crystal, symmetry, system, functional, remark, result
cubic KAt (potassium astatide), Fm-3m, -, TM, -, formation enthalpy -1.48 eV/atom
trigonal TaNbSi3C5, P3m1, -, r²SCAN+rVV10, -, D(E) averaged from about 0.4 eV below to about 0.4 eV above EF 0.307 states/eV per atom
monoclinic WTiSiGe3, C2, "neutral missing tungsten atom, simulation box of 36 atoms", DFT-r2SCAN, -, average outward breathing displacement of the defect's nearest neighbours -0.046 angstrom; maximum host-atom displacement Δr_max 0.243 angstrom
rhombohedral Li3CuCl4, R3m, "(11-20) face, 3.8 Å thick layer", DFT-HSE06, -, electron affinity 2.04 eV
orthorhombic Sc3FeC4, Immm, -, DFT (LDA), -, net magnetic moment μ 0.08 Bohr magnetons per atom
rocksalt cadmium monosulfide, -, "antimony atom occupying a cadmium lattice site, 25% Sb substitution", BLYP, doubtful, total spin magnetic moment of the cell 0.119 Bohr magnetons; largest on-site spin moment 0.045 Bohr magnetons
CrRh2, -, "slab model of the (001) surface, roughly 11 Å in thickness, outermost Cr sites occupied by W", DFT-PBEsol, -, average nearest-neighbor distance 2.541 angstrom; separation of the outermost nuclei along the surface normal 9.508 angstrom; nearest-neighbour distance from a substitution site to the rest of the slab 2.558 angstrom
tetragonal YPd4P2, P42/mnm, "neutral missing phosphorus atom, 28-atom cell, μi = μi(pure element)", DFT-r2SCAN, -, E_f 2.08 eV